First-principles data

C₁₀H₄N₄S₄ (P2₁/c); r²SCAN+rVV10; mean electron effective mass: 2.92 m_e
InScCl₆ (indium scandium chloride) (C2); r²SCAN (remark: doubtful); mean electron effective mass: 1.56 m_e